Computed values

VPtSi (110) surface (F-43m, #216), film thickness 10.2 Å / PET-OMat-S (machine-learned potential) / surface formation energy 1.69 J m-2
ordered InSe0.5S0.5 (R3m, #160), isolated sheet, 2 ML / DFT-LDA (remark: doubtful) / ionization potential 6.20 eV
ordered Zr0.5Ti0.5N (P3m1, #156), neutral interstitial N, 36-site supercell / DFT (PBEsol) / DOS within ~0.4 eV of EF 0.300 states/eV per atom
4H-GaSe, isolated sheet, 2 ML / DFT-LDA / ionization potential 5.47 eV [experimental value: GaSe (phase not stated): ionisation energy 5.4 eV]
PtAu (P4/mmm) / DFT (PBEsol) (remark: doubtful) / DOS within ~0.4 eV of EF 0.877 states/eV per atom
GeCrTe3, isolated sheet / SCAN / highest spin magnetic moment among all atomic sites 3.085 μ_B
CdSnSb2 (R3m, #160), S atom occupying a Sb lattice site (next to 1 Cd and 3 Sn), 1 out of 14 / PBE+D3 / DOS within ~0.4 eV of EF 0.297 states/eV per atom
quartz (SiO2) (P3221, #154), (0001) surface, film thickness 9.1 Å / PBE0@PBE / ionization potential 10.13 eV [experimental value: SiO2 (amorphous): ionisation energy 9.4 eV]
MgAg2Al (Fm-3m, #225), neutral missing Mg atom, vs. pure elements, 32 atoms/cell / MACE-MPA-0 (machine-learned potential) / E_f 0.92 eV
ordered W0.5Mo0.5N (P63/mmc, #194), neutral O at an interstitial site, 32-site supercell / DFT (PBEsol) / largest atomic shift in the host crystal 0.363 Å
GeO2, (001) film, about 9 Å thick, with S for the outermost O / DFT (PBE) / electron affinity χ 5.44 eV
Be3Ni (I4/mmm, #139), neutral missing Ni atom, 36-atom cell, Be-rich growth conditions / r2SCAN meta-GGA (remark: doubtful: it includes the strain energy of another functional's geometry) / E_f 1.44 eV
Mg4TeSe3 (R3m), (11-20) surface, 4.3 Å film / HSE06 hybrid DFT / calculated minimum direct band gap 3.865 eV
Pb3HgSeTe3 (Amm2) / MACE-MPA-0 (machine-learned potential) / Voigt–Reuss–Hill shear modulus 12.23 GPa / Hill-averaged Young's modulus 30.84 GPa / VRH Poisson's ratio 0.261 / longitudinal acoustic velocity (polycrystalline average) 2.225 km/s / vt (polycrystal) 1.265 km/s / Debye temperature ΘD from the average sound velocity 128.2 K
Ga2AlAs2N (Pm) / PET-OMat-S (machine-learned potential) / Voigt–Reuss–Hill shear modulus 47.25 GPa / Hill-averaged Young's modulus 118.7 GPa / highest zone-center phonon frequency of the computed cell 526.0 1/cm / enthalpy of mixing ΔH_mix from the Pm end members Ga2AlN3 and Ga2AlAs3 224.1 meV per atom / VRH Poisson's ratio 0.256 / empirical-model Hv 7.134 GPa
BaZrS3 (11-20) surface (P3m1, #156), film thickness 6.7 Å / HSE06@PBE / calculated band gap Eg 2.88 eV [experimental value: bulk BaZrS3 (perovskite, Pnma): band gap 1.73 eV (direct, UV-Vis and photoluminescence)]
cubic CsO4Cl (F-43m, #216), neutral missing O atom, 24-site supercell / DFT (PBE) / average displacement of first-nearest-neighbor atoms away from the defect site -0.545 Å / largest atomic shift in the host crystal 0.545 Å
Cd3Hg3Se2Te4 (P3m1, #156), Ag atom occupying a Cd lattice site (next to 3 Se and 1 Te), 1 out of 9 / SevenNet-l3i5+D3(BJ) (machine-learned potential) / substitutional energy 1.02 eV
diamond cubic Si (111) surface (Fd-3m, #227), H-terminated 15.7 Å slab / HSE06@PBE / calculated minimum direct band gap 2.367 eV [experimental value: bulk Si (Fd-3m): smallest direct gap 3.4 eV (300 K)]
CsNa2BO3 (100) surface (Pmmn, #59), film thickness 8.8 Å / DFT (PBE) / surface formation energy 0.64 J m-2
Zr3S4Se2 (C2/m), sheet, 1 layer / PBE0@PBE / calculated minimum direct band gap 2.518 eV
MgSiO3 (100) surface (C2/m, #12), film thickness 15.5 Å / DFT (PBEsol) / surface formation energy 1.13 J m-2
anhydrite (CaSO4) (Cmcm, #63), Y atom occupying a Ca lattice site, with 25% yttrium / DFT (PBEsol) / a-axis length 7.019 Å / lattice parameter b 6.183 Å / cell parameter along the c axis 7.034 Å / average bond length at the dopant site (8 nearest neighbors) 2.455 Å / volumetric strain based on volume per atom 0.807 %
Ni6SiSe2 (100) surface (I4mm, #107), film thickness 7.1 Å / DFT (PBEsol) / average distance from each atom to its closest neighbor 2.296 Å / vertical distance between the film's topmost and bottommost nuclei 6.471 Å / shortest interatomic distance 2.231 Å